DFT results

- Sc2InS (R-3m), (11-20) surface, 5.3 Å film: PBEsol surface energy γ 1.3 J/m2
- Ta5W4Al (P4/mmm), (110) surface, 4.6 Å film: PBEsol surface energy γ 2.9 J/m2
- AuBi (110) surface (Fm-3m), 18.6 Å thick film: r2SCAN surface energy γ 0.6 J/m2
- Sr2ZnPAs (100) surface (P21/m), 21.1 Å thick film: PBEsol surface energy γ 0.4 J/m2
- fcc nickel (001) surface, 12.1 Å thick film: PBEsol surface energy γ 2.6 J/m2; vs measured: Ni (Fm-3m): mean surface energy = 1.94 J/m² (at melting point, in vacuum, zero creep)
- Sc2Te3 (C2/c), (010) surface, 6.1 Å film: SevenNet-l3i5 (machine-learned potential) surface energy γ 0.3 J/m2
- BeCdSe2 (100) surface (Pna21), 10.1 Å thick film: PBEsol surface energy γ 0.4 J/m2
- RhAsTe (001) surface (P213), 15.4 Å thick film: OFR2 (remark: doubtful: it includes the strain energy of another functional's geometry) surface energy γ 1.0 J/m2
- TlSbTeO6 (11-20) surface (P312), 5.3 Å thick film: r2SCAN surface energy γ 0.7 J/m2
- B19 WIr (001) surface, 14.4 Å thick film: LDA (remark: doubtful: it includes the strain energy of another functional's geometry) surface energy γ 3.0 J/m2
- Fe2Al (110) surface (I41/amd), 3.8 Å thick film: MACE-MPA-0 (machine-learned potential) surface energy γ 2.1 J/m2
- anti-ThCr2Si2-type Gd2BiO2 (100) surface, 5.8 Å thick film: HSE06 (remark: doubtful: it includes the strain energy of another functional's geometry) surface energy γ 1.0 J/m2